{"compound": "near-interface Zn_Hf in an a-HfO2/a-InGa3Zn2O8 stack", "system": "interface 2, depth 1.3 Å into a-HfO2, 6 oxygen neighbors", "method": "HSE06", "remark": "one site in one model; a metastable level; not converged with the cell's size; this method missed its lab check", "ε(-1/-2) − E_VBM, a-InGa3Zn2O8 [eV]": 1.30, "E_CBM(a-InGa3Zn2O8) − ε(-1/-2) [eV]": 1.57, "ε(-1/-2) − E_VBM, a-HfO2 [eV]": 1.22, "E_CBM(a-HfO2) − ε(-1/-2) [eV]": 4.33}